According to mBEEF, tetragonal MoTa$_{2}$Si$_{2}$ in P4/mbm, tetragonal has a formation energy from the elements of -0.41 eV per atom.
According to GGA-PBEsol, monoclinic GaSrH$_{5}$ in P2$_{1}$, monoclinic has a formation energy from the elements of -0.27 eV per atom.